DFT results

Calculations on the Cd_In defect in D019 Ni3In (1 in every 6 substituted) with rVV10 (remark: doubtful) yield a total spin moment m_s of the cell of 3.687 μ_B.